First-principles data

At the r2SCAN+rVV10 level, the (100) face of Se3Si2TeY6 (C2/m, no. 12) (outermost layer Y, subsurface TeSe) shows an electron work function of 2.8 eV. According to r2SCAN with HSE06 band edges, substitutional magnesium on the copper site in CuFSSr (P4/nmm, no. 129) (in the growth limit that most favours this defect) has an energy of formation for net charge +1 with the electron chemical potential at the VBM of 0.48 eV and an energy of formation for net charge -1 with the electron chemical potential at the VBM of 5.81 eV. At the r2SCAN+rVV10 with HSE06 band edges level, a vacant tellurium site in B1 lead(II) telluride (remark: further charges may be stable) shows a PL band width W(300 K) for hole capture by the 0 state of 0.26 eV. At the r2SCAN+rVV10 level, Br2Ce2OS (Pmc21, no. 26) shows an exfoliation energy of 13.8 meV/Å², an energy of exfoliation of 34 meV/atom, an ionisation energy of the monolayer of 5.13 eV and a 1L electron affinity of 4.75 eV. According to r²SCAN, the (100) face of barium magnesium silicide BaMgSi (P4/nmm, no. 129) (outermost layer half a plane of BaMgSi, subsurface BaMgSi) has an electron work function of 2.5 eV. According to HSE, substitutional hafnium on the aluminum site paired with substitutional scandium on the aluminum site in AlN (aluminum nitride) has a pairing energy for EF at the VBM (energy released on pairing) of 0.01 eV, a pairing energy for EF at midgap (energy released on pairing) of 0.01 eV, a pairing energy for EF at the CBM (energy released on pairing) of 0.78 eV and a pairing energy for neutral pair from neutral constituents (energy released on pairing) of 0.52 eV. At the r2SCAN+U level, the (100) face of CrO6PdSb (P42nm, no. 102) (outermost layer 3 O, subsurface PdCrSb, from the bulk band edges) shows an electron affinity of 6.4 eV. According to r2SCAN+rVV10 with HSE06 band edges, a vacant sulfur site in bismuthinite (bismuth trisulfide) (4c position, (x, y, z) = (0.21, 0.25, 0.31)) (remark: further charges may be stable) has a zero-phonon line energy E_ZPL for capture of a hole by the defect with charge 0 of 1.26 eV, a Franck–Condon shift for hole capture at charge 0 of 0.73 eV, a mean phonon energy ħω for hole capture at q = 0 of 10 meV, a lower bound on the Huang–Rhys factor S for hole capture in charge state 0 of 70.5, a crossing-point barrier for nonradiative multiphonon hole capture by the center in charge state 0 of 0.10 eV and a PL band maximum ħω_max for radiative capture of a VBM hole in charge state 0 of 0.53 eV. At the r²SCAN level, the (21-34) face of calcium molybdenum oxide Ca3MoO6 (R-3, no. 148) (outermost layer Ca, subsurface CaO3) shows a theoretical electronic band gap of the surface of 1.96 eV. At the HSE level, a vacant strontium site in CO5Sr3 (I4/mcm, no. 140) (Wyckoff site 8h, x = 0.18, y = 0.68, z = 0) (remark: further charges may be stable) shows a (2+/0) thermodynamic transition level above the valence band edge of 0.85 eV, a (2+/0) thermodynamic transition level below the conduction band edge of 5.73 eV, a (0/2-) thermodynamic transition level above the valence band edge of 1.11 eV and a (0/2-) thermodynamic transition level below the conduction band edge of 5.48 eV. According to r²SCAN, a self-trapped hole in Cu2AlBS4 (I-4) (remark: no self-trapped carrier was found) has an energy gain of the trapped state over the delocalized state of 0.00 eV. According to r²SCAN, the (001) face of Sr3Al2O6 (tristrontium aluminate) (I4/mmm, no. 139) (outermost layer O, subsurface Sr) has a γ_surf of 0.7 J/m^2. According to HSE, a magnesium divacancy in MgO (magnesia) (remark: v_Mg–v_Mg(-4) may not be converged) has a pairing energy for EF at midgap (energy released on pairing) of -1.79 eV and a pairing energy for EF at the CBM (energy released on pairing) of -1.79 eV. At the r2SCAN+rVV10 level, the (001) surface of Ba3TaAs3O (Pnma) (ending in Ba3As over 2 As) shows a tensile surface stress τ averaged over in-plane directions of 0.6 N/m. At the r²SCAN level, the (110) face of BaMgF4 (barium magnesium fluoride) (Cmc21, no. 36) (outermost layer F, subsurface Mg) shows a γ_surf of 0.7 J/m^2. According to HSE, the (101) face of rubidium gadolinium telluride RbGdTe4 (P4/nbm, no. 125) (outermost layer Te, subsurface Te and RbGd, from the bulk band edges) has a VBM depth below vacuum of 4.0 eV. According to r2SCAN+rVV10, the (11-20) face of Cd4Se3Te (R3m, no. 160) (outermost layer Cd4Se3Te, subsurface Cd4Se3Te) has a surface relaxation Δz of the outer Te atoms (relative to the slab center, outward positive) of 0.57 angstrom and a surface relaxation Δz of the outer Se atoms (relative to the slab center, outward positive) of 0.07 angstrom. According to r2SCAN with HSE06 band edges, F on O's site in AlV3O9 (C2/c) (site 8f at 0.17 0.04 0.85, in the growth that favours it most) (remark: further charges may be stable) has a defect formation enthalpy with the Fermi energy at midgap of 0.18 eV. According to HSE, the (110) face of calcium iron oxide Ca2Fe7O11 (C2/m, no. 12) (outermost layer Ca, subsurface FeO, from the bulk band edges) has a VBM depth below vacuum of 3.4 eV. At the HSE level, N on Se's site next to a vacancy of Se in zinc-blende ZnSe (F-43m) shows a pairing energy for EF at the VBM (energy released on pairing) of 0.87 eV, a pairing energy for EF at midgap (energy released on pairing) of 0.87 eV, a pairing energy for EF at the CBM (energy released on pairing) of 0.30 eV and a pairing energy for neutral pair from neutral constituents (energy released on pairing) of 1.49 eV. At the HSE level, the (10-110) face of thallium samarium selenide TlSmSe2 (R-3m, no. 166) (outermost layer Se, subsurface TlSm, from the bulk band edges) (remark: 4f levels left out) shows a VBM depth below vacuum of 4.6 eV. According to r²SCAN, a random solid solution of (Ga0.9375Sc0.0625)2O3 (C2/m, no. 12) has a V/N of 11 Å^3/atom. According to r²SCAN, a neutral vacant dysprosium site in monoclinic dysprosium(III) oxide (under Dy-rich conditions, 4i site with fractional coordinates 0.14, 0, 0.49) has an unrelaxed defect formation energy of 15.46 eV and a change in net magnetisation with 4f moments omitted of 1 Bohr magnetons. According to r2SCAN with HSE06 band edges, Zr on Lu's site in Lu3ScO6 (R-3) (in the growth that favours it most) has an energy of formation for net charge +1 with the electron chemical potential at the VBM of -4.32 eV, an energy of formation for net charge 0 with the electron chemical potential at the VBM of 0.70 eV, an energy of formation for net charge -1 with the electron chemical potential at the VBM of 6.42 eV, an energy of formation for net charge -2 with the electron chemical potential at the VBM of 12.27 eV and an energy of formation for net charge -3 with the electron chemical potential at the VBM of 18.32 eV. According to r2SCAN+rVV10 with HSE06 band edges, a vacant tellurium site in AgHfKSeTe2 (P21/m, no. 11) (2e site, x = 0.78, y = 0.25, z = 0.06, in the growth limit that most favours the defect) (remark: further charges may be stable) has an energy of formation for net charge +2 with the electron chemical potential at the VBM of 1.59 eV, an energy of formation for net charge +1 with the electron chemical potential at the VBM of 1.64 eV and an energy of formation for net charge 0 with the electron chemical potential at the VBM of 1.30 eV. According to r²SCAN, the (101) surface of ScAsS (Pnma) (ending in Sc over S, from the bulk band edges) has an electron affinity of 4.0 eV. According to r2SCAN with HSE06 band edges, substitutional antimony on the germanium site in GeLi2S4Sr (I-42m, no. 121) (in the growth limit that most favours this defect) has an energy of formation for net charge +1 with the electron chemical potential at the VBM of -1.03 eV, an energy of formation for net charge 0 with the electron chemical potential at the VBM of 1.11 eV and an energy of formation for net charge -1 with the electron chemical potential at the VBM of 3.64 eV. At the r²SCAN level, the (101) face of yttrium nickel silicide YNiSi (Pnma, no. 62) (outermost layer Y, subsurface YNiSi) shows a tensile surface stress τ averaged over in-plane directions of 1.5 N/m. At the r2SCAN with HSE06 band edges level, Sb on Sn's site in kesterite Cu2ZnSnSe4 (I-4) shows a number of unpaired electrons in the +1 charge state of 0.00 and a number of unpaired electrons in the 0 charge state of 1. At the r2SCAN+rVV10 with HSE06 band edges level, a vacant hydrogen site in C7H14N2O4 (P-1, no. 2) (2i position, fractional coordinates -0.01, 0.18, 0.97) shows a (+/0) thermodynamic transition level above the valence band edge of 1.25 eV, a (+/0) thermodynamic transition level below the conduction band edge of 4.74 eV, a (0/-) thermodynamic transition level above the valence band edge of 2.41 eV and a (0/-) thermodynamic transition level below the conduction band edge of 3.58 eV. According to r2SCAN+rVV10, the (111) face of Ba6FNSn2 (Fm-3m, no. 225) (outermost layer half a plane of F, subsurface Ba3Sn) has a γ_surf of 0.6 J/m^2. At the r²SCAN level, the (101) surface of Nb4NiP (P4/mcc) (ending in 2 Nb over NiP) shows a γ_surf of 2.4 J/m^2.